First-principles data

| Formula | Case | Method | Remark | Result |
|---|---|---|---|---|
| a shorted capacitor of polar (Pca21) Hf0.5Zr0.5O2 (111) between Ru(0001) electrodes | 6 cation planes thick, ordered alloy, hcp Ru strained to fit the film, abrupt single-domain model, polarization counted from cubic fluorite, with Zr in place of all the outermost cations at its top interface | LDA on r²SCAN+rVV10 geometries | not checked against measurements | difference between the polarities in the two interfaces' mean electron barrier (polarized up minus down) 0.03 eV; energy difference between the polarities (polarized up minus down) -0.03 J/m² |
| w-Al₀.₆₇Sc₀.₃₃N(0001) capacitor (Pt(111) electrodes, shorted, V = 0) | 8 cation planes thick, ordered alloy with zigzag chains of the rarer cation, fcc Pt strained to fit the film, single domain, with 1/3 F added for each outermost cation at its top interface | r²SCAN+rVV10 | not checked against measurements; an interface reacted | difference between the polarities in the two interfaces' mean electron barrier (polarized up minus down) -0.79 eV; energy difference between the polarities (polarized up minus down) -0.17 J/m²; voltage on the top electrode that makes both polarities equally stable (to first order) 0.08 V |
| a shorted capacitor of wurtzite Al0.67Sc0.33N (0001) between Mo(110) electrodes | 8 cation planes thick, ordered alloy with zigzag chains of the rarer cation, bcc Mo strained to fit the film, abrupt single-domain model, with 1/3 H added for each outermost cation at its top interface | PBEsol on r²SCAN+rVV10 geometries | not checked against measurements | difference between the polarities in the two interfaces' mean electron barrier (polarized up minus down) 0.00 eV; energy difference between the polarities (polarized up minus down) -0.33 J/m² |
| shorted metal-ferroelectric-metal structure of Pca2_1 Hf₀.₅Zr₀.₅O₂(001) with Ti-terminated TiN(111) as top and bottom electrodes | 8 cation planes thick, ordered alloy, rock-salt TiN strained to fit the film, abrupt single-domain model, polarization counted from cubic fluorite, with 1/6 O removed for each outermost cation at its top interface | LDA on r²SCAN+rVV10 geometries | not checked against measurements; a band edge is near the Fermi level in r2SCAN+rVV10, so carriers may spill into the film; electrons in the film probably pin an interface's barrier | difference between the polarities in the two interfaces' mean electron barrier (polarized up minus down) -0.04 eV |
| shorted capacitor of wurtzite Al0.67Sc0.33N (0001) on Pt(111) and under W-ended WN(0001) | 8 cation planes thick, ordered alloy with zigzag chains of the rarer cation, fcc Pt and NiAs-type WN strained to fit the film, abrupt single-domain model | PBEsol on r²SCAN+rVV10 geometries | not checked against measurements | difference between the polarities in the two interfaces' mean electron barrier (polarized up minus down) 0.12 eV; energy difference between the polarities (polarized up minus down) 2.09 J/m² |
| shorted metal-ferroelectric-metal structure of Pca2_1 Hf₀.₅Zr₀.₅O₂(001) with O-terminated RuO₂(100) as top and bottom electrodes | 8 cation planes thick, ordered alloy, rutile RuO2 strained to fit the film, abrupt single-domain model, polarization counted from cubic fluorite, with 1/2 O added and 1/2 H added for each outermost cation at its top interface | r²SCAN+rVV10 | not checked against measurements; sensitive to spin | difference between the polarities in the two interfaces' mean electron barrier (polarized up minus down) 0.77 eV |